Calculated properties

compound, symmetry, system, method, remark, result
"hydroxylated monoclinic HfO2(-111), with 2.3 terminal OH and 2.3 bridging OH per nm²", -, "F atom (bonded to C, and to Hf of the surface) of intact adsorbed CF2, coverage 0.76 per nm²", r²SCAN on r²SCAN+rVV10 geometries, "at best metastable, as a reacted form is lower; a bond of the surface opens", "ground-state q_Bader(F) -0.68 e; final-state Bader charge of F, including the core-hole charge 0.03 e; increase in the adsorbate's Bader electron population with the core hole (an overestimate of the charge transfer) 0.30"
hexagonal La2O3, P-3m1, "Sb on La's site, net spin 0 μB at charge +2 and 1 μB at charge +1, in a metastable form at charge +1", DD-r²SCAN, one charge is never the lowest (negative U); such values missed their lab check, vertical emission energy for recombination of a conduction band electron with the defect in charge state +2 0.45 eV; vertical photoionization energy for electron emission from charge state +1 4.83 eV
bare Ru(0001), -, "band of the C-O stretch of CO bonded to Ru (mixed with the C-O stretch of CO bonded to W; one mode per cell) at the reacting site after the step W(CO)6 → W(CO)5* + CO*, 1.0 nm² cell", DFT-PBEsol, not checked against measurements; the product may have lower forms, IR intensity per cell from the dynamic dipole normal to the surface 11 km/mol
gaseous AuBr, -, name: gold monobromide, binary-encounter-Bethe (BEB) theory on G0W0 levels//ωB97X-D3(BJ), not checked against measurements, peak electron-impact TICS 11.1 Å²; E(σ_max) for electron-impact ionization 67 eV